Formula & Case & Functional & Remark & Result \\
\hline
nitrogen substituting for oxygen in amorphous indium gallium zinc oxide (In:Ga:Zn = 5:1:3) & where the host O had bonds of 1.79 Å to Ga, 1.88 Å to Zn and 2.10 Å to In & HISS & a learned potential made the glass; not checked against measurements, and a related check on crystals missed; one site in one model & (+1/-1) level's depth below the conduction band minimum 0.24 eV; (+1/-1) level relative to the valence band maximum 2.72 eV \\
N on O's site in amorphous In-Ga-Zn oxide (In:Ga:Zn = 1:4:1) & at an O site originally bonded to Ga at 1.85 Å, Ga at 1.91 Å, Ga at 2.01 Å & hybrid DFT (HSE06) & a learned potential made the glass; not checked against measurements, and a related check on crystals missed; the RPA puts such levels lower in energy; one site in one model & (+1/-1) level's depth below the conduction band minimum 0.61 eV \\
interstitial H in amorphous In-Zn oxide (In:Zn = 1:3) & 153-atom sample no. 1 & HISS & a learned potential made the glass; not checked against measurements & E$_{CBM}$ − ε(+1/-1) for the lowest-energy site at each q (hydride only at q = -1) -0.77 eV; trap depth below E$_C$ of the (+1/-1) level, with the energetically preferred site taken for each charge -0.27 eV \\
a-In-Ga-Zn-O (In:Ga:Zn = 1:1:2) containing an H_i defect & sample #3, 162 atoms & HSE06 (relaxed in HSE06) & a learned potential made the glass; not checked against measurements; the RPA puts such levels lower in energy & E$_{CBM}$ − ε(+1/-1) for the lowest-energy site at each q (hydride only at q = -1) -0.91 eV; trap depth below E$_C$ of the (+1/-1) level, with the energetically preferred site taken for each charge -0.70 eV \\
oxygen vacancy in amorphous mixed In–Ga oxide, metal ratio In:Ga = 2:1 & sample #5, 180 atoms & DFT (r2SCAN) & a learned potential made the glass; not checked against measurements; the RPA puts such levels lower in energy; corrected for the glass's own relaxation & trap depth below E$_C$ of the (+2/0) level, with the energetically preferred site taken for each charge -0.73 eV \\
a-In-Ga-Zn-O (In:Ga:Zn = 2:1:2) containing an O_i defect & peroxide configuration when the defect charge is 0, one O coordinated by two Zn (1.99, 1.99 Å), the other by Zn (1.96 Å) and In (2.24 Å) & DD-PBE0 & a learned potential made the glass; not checked against measurements, and a related check on crystals missed; one site in one model & (0/-2) level's depth below the conduction band minimum 0.91 eV; (0/-2) level relative to the valence band maximum 2.31 eV \\
substitutional N at the O site in amorphous InGaZnO$_4$ quenched at 270 K/ps & on O site, pre-defect bond distances to Ga/In/In = 1.82/2.13/2.18 Å & DD-PBE0 & a learned potential made the glass; not checked against measurements, and a related check on crystals missed; one site in one model & (+1/-1) level's depth below the conduction band minimum 1.12 eV; (+1/-1) level relative to the valence band maximum 2.18 eV \\
O_i defect in amorphous Ga-Zn oxide, cation ratio Ga:Zn = 1:2 & at a site where it rests at charge 0 as a peroxide ion, with O bonded to Zn at 1.97 Å, Ga at 2.21 Å, Zn at 2.24 Å, and O bonded to Zn at 1.93 Å, Zn at 2.00 Å & DFT (r2SCAN) & a learned potential made the glass; not checked against measurements, and a related check on crystals missed; a single hole may be bound too weakly; one site in one model; includes a lasting rearrangement of the glass & (-1/-2) level's depth below the conduction band minimum 1.02 eV; (-1/-2) level relative to the valence band maximum 0.54 eV \\
nitrogen substituting for oxygen in amorphous indium gallium zinc oxide (In:Ga:Zn = 1:1:4) & on a fourfold-coordinated O site with Ga (1.84, 1.88 Å) and Zn (2.02, 2.25 Å) neighbors in the defect-free host & hybrid DFT (HSE06) & a learned potential made the glass; not checked against measurements, and a related check on crystals missed; the RPA puts such levels lower in energy; one site in one model; includes a lasting rearrangement of the glass & (+1/-1) level's depth below the conduction band minimum 0.70 eV \\
F on O's site in amorphous In-Ga-Zn oxide (In:Ga:Zn = 4:2:3) & at an O site originally bonded to Ga at 1.85 Å, In at 2.09 Å, In at 2.14 Å & hybrid DFT (HSE06) & a learned potential made the glass; not checked against measurements; one site in one model & (+1/-1) level's depth below the conduction band minimum -0.68 eV \\
fluorine substituting for oxygen in amorphous indium gallium zinc oxide (In:Ga:Zn = 2:1:3) & on the O site with neighbors In (2.10 Å), In (2.10 Å), Zn (2.17 Å) and In (2.26 Å) in the pristine host & HSE06 (relaxed in HSE06) & a learned potential made the glass; not checked against measurements; one site in one model & (+1/-1) level's depth below the conduction band minimum -1.28 eV \\
oxygen vacancy in amorphous mixed In–Zn oxide, metal ratio In:Zn = 1:5 & sample #4, 150 atoms & DFT (r2SCAN) & a learned potential made the glass; not checked against measurements; the RPA puts such levels lower in energy; corrected for the glass's own relaxation; the neutral vacancy may ionise in a larger cell & trap depth below E$_C$ of the (+2/0) level, with the energetically preferred site taken for each charge -0.73 eV \\
(O$_2$)_i in amorphous In–Ga–Zn–O (In:Ga:Zn = 1:3:6) & cavity-adjacent position occupied in the 0 charge state by spin-triplet O$_2$, with a 2.43 Å Zn–O bond and the second O uncoordinated by metal & DD-PBE0 & a learned potential made the glass; not checked against measurements, and a related check on crystals missed; one site in one model & (0/-2) level's depth below the conduction band minimum 0.96 eV; (0/-1) level's depth below the conduction band minimum 1.05 eV; (-1/-2) level's depth below the conduction band minimum 0.87 eV \\
interstitially incorporated O$_2$ molecule in amorphous-phase In$_2$O$_3$ & averaged over void-adjacent sites & HSE06 (relaxed in HSE06) & a learned potential made the glass; not checked against measurements, and a related check on crystals missed & (0/-2) level's depth below the conduction band minimum 0.29 eV; (0/-1) level's depth below the conduction band minimum 0.39 eV; (-1/-2) level's depth below the conduction band minimum 0.18 eV \\
interstitial O in amorphous In-Ga-Zn oxide (In:Ga:Zn = 3:1:2) & at a site where it rests at charge 0 as a peroxide ion, with O bonded to Ga at 1.86 Å, In at 2.27 Å, and O bonded to Zn at 2.02 Å, In at 2.32 Å & HSE06 (relaxed in HSE06) & a learned potential made the glass; not checked against measurements, and a related check on crystals missed; the RPA puts such levels lower in energy; one site in one model & (0/-2) level's depth below the conduction band minimum 0.51 eV \\
O interstitial defect in amorphous Ga$_2$O$_3$ & peroxo species when q = 0, r(O–Ga) = 1.95, 1.97 Å and, for the partner atom, r(O′–Ga) = 1.91, 2.03 Å & HISS & a learned potential made the glass; not checked against measurements, and a related check on crystals missed; one site in one model & (0/-2) level's depth below the conduction band minimum 1.94 eV; (0/-2) level relative to the valence band maximum 2.71 eV \\
chlorine substituting for oxygen in amorphous indium gallium zinc oxide (In:Ga:Zn = 5:1:6) & O site with d(O–Ga) = 1.87 Å and d(O–Zn) = 2.02, 2.10, 2.14 Å in the defect-free cell & HISS & a learned potential made the glass; not checked against measurements; one site in one model; may include the glass's own relaxation & (+1/-1) level's depth below the conduction band minimum -0.69 eV \\
Cd atom occupying the B lattice site of a freestanding h-BN single layer & - & rev-vdW-DF2 & the conduction band edge is a weakly bound state; such values missed their lab check & (+1/0) level's depth below the conduction band minimum 4.71 eV; (0/-1) level's depth below the conduction band minimum 2.69 eV \\
fluorine incorporated in place of oxygen in an amorphous In-Ga-O network (In-to-Ga ratio of 1 to 1) & 3-fold O site, pre-defect distances 1.84/1.84 Å to Ga and 2.18 Å to In & DD-PBE0 & a learned potential made the glass; not checked against measurements; one site in one model & (+1/-1) level's depth below the conduction band minimum -0.26 eV \\
fluorine substituting for oxygen in amorphous indium gallium zinc oxide (In:Ga:Zn = 2:1:1) & O site, first coordination shell in the undefected structure: 3 In at 2.02, 2.06, 2.12 Å & HISS & a learned potential made the glass; not checked against measurements; one site in one model; the ion has left its site, so it's more like an interstitial near a neutral vacancy & (+1/-1) level's depth below the conduction band minimum -0.42 eV \\
nitrogen substituting for oxygen in amorphous indium gallium zinc oxide (In:Ga:Zn = 1:2:1) & 3-fold O site, pre-defect distances 1.82/1.87 Å to Ga and 2.08 Å to In & DFT (r2SCAN) & a learned potential made the glass; not checked against measurements, and a related check on crystals missed; a single hole may be bound too weakly; one site in one model & (+1/0) level's depth below the conduction band minimum 1.36 eV; (0/-1) level's depth below the conduction band minimum 0.37 eV; (+1/0) level relative to the valence band maximum 0.25 eV; (0/-1) level relative to the valence band maximum 1.24 eV \\
fluorine incorporated in place of oxygen in an amorphous In-Zn-O network (In-to-Zn ratio of 1 to 1) & averaged across sites & DD-PBE0 & a learned potential made the glass; not checked against measurements; some sites trap no further electrons; some of its traps are shallow in r2SCAN, and may ionise in a larger cell & (+1/-1) level's depth below the conduction band minimum -0.84 eV \\
nitrogen substituting for oxygen in amorphous indium gallium zinc oxide (In:Ga:Zn = 2:3:1) & 3-fold O site, pre-defect distances 1.83/1.87 Å to Ga and 2.16 Å to In & HISS & a learned potential made the glass; not checked against measurements, and a related check on crystals missed; one site in one model & (+1/-1) level's depth below the conduction band minimum 1.57 eV; (+1/-1) level relative to the valence band maximum 1.87 eV \\
nitrogen incorporated in place of oxygen in an amorphous In-Zn-O network (In-to-Zn ratio of 2 to 1) & O site with d(O–Zn) = 2.09 Å and d(O–In) = 2.15, 2.17, 2.21 Å in the defect-free cell & HSE06 (relaxed in HSE06) & a learned potential made the glass; not checked against measurements, and a related check on crystals missed; one site in one model; the glass itself moved as HSE06 relaxed it & (+1/0) level's depth below the conduction band minimum 0.07 eV; (0/-1) level's depth below the conduction band minimum 0.39 eV; (+1/-1) level relative to the valence band maximum 1.71 eV; (+1/0) level relative to the valence band maximum 1.87 eV; (0/-1) level relative to the valence band maximum 1.56 eV \\
H_i defect in amorphous Ga-Zn oxide, cation ratio Ga:Zn = 2:1 & sample #6, 168 atoms & DD-PBE0 & a learned potential made the glass; not checked against measurements & E$_{CBM}$ − ε(+1/-1) for the lowest-energy site at each q (hydride only at q = -1) 0.23 eV; trap depth below E$_C$ of the (+1/-1) level, with the energetically preferred site taken for each charge 0.36 eV \\
interstitial H in amorphous In-Ga-Zn oxide (In:Ga:Zn = 10:1:1) & mean over samples & hybrid DFT (HSE06) & a learned potential made the glass; not checked against measurements; the RPA puts such levels lower in energy; some of its traps are shallow in r2SCAN, and may ionise in a larger cell & trap depth below E$_C$ of the (+1/-1) level, with the energetically preferred site taken for each charge -1.11 eV \\
oxygen vacancy in amorphous mixed In–Ga oxide, metal ratio In:Ga = 3:1 & sample #7, 180 atoms & hybrid DFT (HSE06) & a learned potential made the glass; not checked against measurements; the RPA puts such levels lower in energy & trap depth below E$_C$ of the (+2/0) level, with the energetically preferred site taken for each charge -0.58 eV \\
an O vacancy in amorphous In-Ga oxide (In:Ga = 1:2) & mean over samples & HSE06 (relaxed in HSE06) & a learned potential made the glass; not checked against measurements; the RPA puts such levels lower in energy & trap depth below E$_C$ of the (+2/0) level, with the energetically preferred site taken for each charge -0.11 eV \\
O_i defect in amorphous Ga-Zn oxide, cation ratio Ga:Zn = 5:1 & peroxo species when q = 0, r(O–Ga) = 2.06, 2.07 Å and, for the partner atom, r(O′–Ga) = 1.93, 2.06 Å & DD-PBE0 & a learned potential made the glass; not checked against measurements, and a related check on crystals missed; a single hole may be bound too weakly; one site in one model & (0/-1) level's depth below the conduction band minimum 1.58 eV; (-1/-2) level's depth below the conduction band minimum 2.83 eV; (0/-1) level relative to the valence band maximum 3.08 eV; (-1/-2) level relative to the valence band maximum 1.82 eV \\
a-In-Ga-Zn-O (In:Ga:Zn = 3:1:1) containing an O_i defect & at a site where it rests at charge 0 as a peroxide ion, with O bonded to In at 2.16 Å, In at 2.26 Å, In at 2.42 Å, and O bonded to In at 2.23 Å, In at 2.30 Å, In at 2.35 Å & DFT (r2SCAN) & a learned potential made the glass; not checked against measurements, and a related check on crystals missed; a single hole may be bound too weakly; one site in one model & (0/-1) level's depth below the conduction band minimum 0.03 eV; (-1/-2) level's depth below the conduction band minimum 0.50 eV; (0/-1) level relative to the valence band maximum 1.20 eV; (-1/-2) level relative to the valence band maximum 0.73 eV \\
(O$_2$)_i in amorphous In–Ga–Zn–O (In:Ga:Zn = 3:2:1) & averaged over void-adjacent sites & HISS & a learned potential made the glass; not checked against measurements, and a related check on crystals missed & (0/-2) level's depth below the conduction band minimum 0.91 eV; (0/-1) level's depth below the conduction band minimum 1.08 eV; (-1/-2) level's depth below the conduction band minimum 0.77 eV \\
an O vacancy holding two H in amorphous In-Zn oxide (In:Zn = 5:1) & mean over sites & DD-PBE0 & a learned potential made the glass; not checked against measurements & (+2/0) level's depth below the conduction band minimum -0.93 eV; depth of the ε(+2/0) transition level below the CBM, after any downhill hop at each charge -0.81 eV \\